DFT results

optB86b-vdW predicts that intermetallic Sc$_{3}$Au$_{2}$AlZn$_{3}$ [#8] (remark: doubtful: it includes the strain energy of another functional's geometry) has a formation energy referenced to the C2/m phases of Sc$_{3}$Au$_{2}$Zn$_{4}$ and Sc$_{3}$Au$_{2}$Al$_{4}$ of -9.562 meV per atom. r²SCAN predicts that intermetallic Sc$_{3}$Au$_{2}$Al$_{2}$Zn$_{2}$ [#8] (remark: doubtful: the cell and its end members may not have kept one structure) has a formation energy referenced to the C2/m phases of Sc$_{3}$Au$_{2}$Zn$_{4}$ and Sc$_{3}$Au$_{2}$Al$_{4}$ of -7.871 meV per atom.